DFT results

Compound  System  Theory  Remark  Core-level C 1s binding-energy shift (relative to C bonded to 2 H, O and C in gaseous EtOH) [eV]
amorphous SiO₂ surface at a coverage of 4.1 OH per nm²  C atom (in a molecule with no bond to the surface; bonded to 2 H, O and C) of intact adsorbed EtOH, coverage 0.69 per nm²  HSE06 ΔSCF on r2SCAN+rVV10 geometries  not checked against measurements; one small patch, and a learned potential made the glass; the surface is metastable, as it has a lower form  -0.20